Within r2SCAN+SOC, Al2Mg4Y3 [C2/m] is found to have an electronic density of states near the Fermi level (within about 0.2 eV) of 0.600 states/eV per atom.
manganese aluminum (MnAl) [Pm-3m] (+0.8% biaxial strain in the (001) plane) was studied in DFT (LDA), where its electronic density of states near the Fermi level (within about 0.2 eV) equals 1.052 states/eV per atom, its mean Fermi speed equals 2.798 10⁵ m/s, its spin polarisation near the Fermi level equals -81.89 %, its highest spin moment of any atom equals 1.676 μB, its E(ε) − E(0) equals -0.223 meV/atom and its average of the two in-plane principal stresses (tension taken as positive) equals -0.150 GPa. Experimentally, unstrained MnAl (τ, P4/mmm) has an ordered moment of 1.94 μB (for Mn).